First-principles data

Au₄Cu₂Zn₃, (001) slab, ≈12-Å-thick layer with the outermost Au substituted by Pd, indices in the ordered crystal's lattice basis by vdW-DF-cx (remark: doubtful) → DOS near EF (about ±0.2 eV) 0.298 states/eV per atom
MnRu2RhGa2 (space group C2/m) by HSE12s (remark: not the ground state) → calculated E_gap 0.00 eV
CrTa₂NbC₄ (space group R3m), Mn incorporated on the Nb sublattice, 1 out of 4 by DFT (r2SCAN) → substitution energy 2.13 eV
IrCo4Cu3Al8 (space group Pmm2), Li substituting for Cu (next to 8 Al, 5 Cu and 1 Ir), 1 in 6 by DFT (PBEsol) (remark: doubtful) → net μ_spin per cell 1.088 Bohr magnetons
Ti₄Au₄Al₃In (space group Imm2) by DFT (r2SCAN) → G_Hill 57.37 GPa, VRH Young's modulus 151.2 GPa, mixing energy relative to TiAuAl and TiAuIn in the P63/mmc structure 8.602 meV/atom, Poisson's ratio (Voigt–Reuss–Hill average) 0.318, longitudinal sound speed in the polycrystalline material 4.712 km/s, polycrystalline transverse sound velocity 2.433 km/s
Fe₈MnSi₁₅ (space group I4mm) by DFT (r2SCAN) → DOS near EF (about ±0.4 eV) 0.277 states/eV per atom, spin polarization ratio near the Fermi energy 22.64 %, maximum local spin moment 3.575 Bohr magnetons
AgAl₄ (space group C2/m), Si incorporated on the Al sublattice, 1 out of 24 by hybrid DFT (HSE06) (remark: doubtful: it includes the strain energy of another functional's geometry) → substitution energy 0.69 eV
ZrPt₂Ag (space group I4/mmm), Cu incorporated on the Pt sublattice, 1 out of 16 by hybrid DFT (HSE06) → substitution energy 1.59 eV
LaIrAs₂ (space group R3̄m) by r2SCAN+SOC (remark: doubtful: it includes the strain energy of another functional's geometry) → formation energy -1.05 eV per atom
V₂WMoSi₈ (space group P2/m), Hf incorporated on the vanadium sublattice (site 2 of 2), 1 out of 4 by hybrid DFT (HSE06) (remark: doubtful: it includes the strain energy of another functional's geometry) → substitution energy 1.04 eV
Ba₂SnGe(010) (space group Amm2), 10.3 Å thick layer by r2SCAN+rVV10 → electron work function 2.86 eV
Ti₃VO₈ (space group Immm) by WC → net spin moment 0.08 Bohr magnetons per atom
Hg₂Zn₂STe₃ (space group Cm) by r2SCAN+D4 → formation energy -0.38 eV per atom
Ti₂ZnAl₃(101̄0) (space group P6₃/mmc), 8.9 Å thick layer by DFT (PBEsol) → DOS near EF (about ±0.2 eV) 0.922 states/eV per atom
Au₃Ag₂In₄(112̄0) (space group P3m1), 9.0 Å thick layer by HSEsol → electron work function 4.41 eV
Rh₄PdAl₅(110) (space group P4/mmm), 8.3 Å thick layer by rev-vdW-DF2 (remark: doubtful: it includes the strain energy of another functional's geometry) → surface energy γ 1.94 J/m^2
YbRu₂Ge₂ (space group I4/mmm), neutral Ge vacancy defect, 25-site supercell by DFT (r2SCAN) (remark: doubtful) → DOS near EF (about ±0.4 eV) 3.039 states/eV per atom
Sc₂HfGa (space group P4/mmm) by PET-MAD-S 1.6 (machine-learned potential) → incompressibility 76 GPa
delafossite silver aluminium oxide (space group R3̄m), H incorporated on the O sublattice, 1 out of 14 by r2SCAN+rVV10 → substitution energy 5.12 eV
W2C (space group P-31m), Se substituting for C (site 1 of 2), 1 in 9 by SOGGA → DOS near EF (about ±0.4 eV) 0.538 states/eV per atom
Zr₃Sn(111) (space group Pm3̄m), 7.6 Å thick layer by PET-OMAD-S (machine-learned potential) → surface energy γ 1.49 J/m^2
K2MnI3Cl3 (space group Fmm2) by DFT (r2SCAN) → D_calc 3.474 g cm⁻³, mean nearest-neighbour distance 2.734 Å, lattice constant a 10.35 Å, lattice parameter b 10.62 Å, c lattice constant 10.79 Å, average nearest-neighbor distance for chlorine atoms 2.277 Å
La₆Sn₂NO (space group Fm3̄m), C incorporated on the N sublattice, 1 out of 4 by DFT (PBEsol) → DOS near EF (about ±0.4 eV) 0.709 states/eV per atom
NiAs-type IrSn(010), 10.3 Å thick layer by PET-OMAD-S (machine-learned potential) → surface energy γ 1.26 J/m^2
Sr₂NiH₅ (space group I4mm) by DFT (PBEsol) → elastic constant C33 103.6 GPa, elastic constant C44 26.50 GPa, Poisson's ratio (Voigt–Reuss–Hill average) 0.241, longitudinal sound speed in the polycrystalline material 4.634 km/s, polycrystalline transverse sound velocity 2.708 km/s, ΘD (elastic) 385.7 K
MgAlB₄(112̄0) (space group P6/mmm), 9.1 Å thick layer by DFT (r2SCAN) → DOS near EF (about ±0.2 eV) 0.190 states/eV per atom
Ga8PAs4Sb3 (space group R3m), neutral P-on-Sb antisite (site 1 of 3), 48-atom cell by HISS → calculated largest energy gap near the Fermi level 0.357 eV, calculated energy gap between occupied and unoccupied states 0.357 eV
Y₄Ir₂Pd(101̄1) (space group R3̄m), 8.2 Å thick layer by vdW-DF-C09 (remark: doubtful: it includes the strain energy of another functional's geometry) → surface energy γ 1.77 J/m^2
SrAuAg (space group Pnma), La incorporated on the Sr sublattice, 1 out of 8 by MS1 → DOS near EF (about ±0.4 eV) 0.404 states/eV per atom
Ni₂CuAl (space group I4̄m2) by SevenNet-l3i5 (machine-learned potential) → cell volume per atom 11.5 Å³/atom
NbVCo2Ge2 (space group Pm), Ir substituting for Co (site 1 of 8), 1 in 16 by DFT (r2SCAN) → substitution energy -0.14 eV
Pb₂CdSeTe₂(010) (space group Imm2), 9.3 Å thick layer by DFT (r2SCAN) → mean nearest-neighbour distance 2.965 Å, slab thickness between the outermost nuclei 6.685 Å, minimum atomic pair distance r_min 2.913 Å